Simulation summary

LaCu₂BiO₂Te₂ (space group P4mm), neutral Vac(O) center, 32 atoms/cell | DFT-HSE06 | calculated widest DOS gap near the Fermi level EF: 0.984 eV | calculated energy of the lowest unoccupied state relative to the highest occupied state: 0.984 eV
La₂Cu₃Si(10-10) surface (space group P6₃/mmc), 9.5 Å slab | vdW-DF-cx | E_vac − EF: 1.66 eV
Co₂B₂O₅ (space group P-1), N(O) center (site 5 of 5), substitution level 1/20 | DFT-HSE06 | lattice parameter a: 3.189 Å | b: 6.152 Å | length of lattice vector c: 9.206 Å | average nearest-neighbor distance at the doped site: 1.420 Å | volumetric strain based on volume per atom: -0.343 %
LaPdGa₅ (space group P4/mmm), neutral Cᵢ center, 28-atom host supercell, chemical potentials taken from the elemental phases | DFT-PBEsol | formation enthalpy: 1.42 eV
LaCuSe₂ (space group P2₁/c), Sb(Se) center (3-fold site), substitution level 1/16 | r2SCAN+D3(BJ) (remark: doubtful: it includes the strain energy of another functional's geometry) | substitution energy: 2.26 eV
LaScNi₄ (space group F-43m), neutral Vac(La) center, 24 atoms/cell | DFT-r2SCAN | electronic density of states near the Fermi level (within about 0.4 eV): 0.791 states/eV per atom
Li₂NbO₃(010) surface (space group C2/m), 13.2 Å slab | DFT-PBEsol | electron affinity (EA): 3.26 eV
YAuO₂ (space group P6₃/mmc), Al(Y) center, substitution level 1/8 | DFT-r2SCAN | lattice parameter a: 3.477 Å | length of lattice vector c: 12.05 Å | mean dopant–neighbour distance over the 6 closest atoms: 1.990 Å | volumetric strain based on volume per atom: -4.512 %